DFT results

| formula | space group | theory | remark | formation energy [eV per atom] |
|---|---|---|---|---|
| Ag2FI | #166 | LDA | doubtful: it includes the strain energy of another functional's geometry | -0.65 |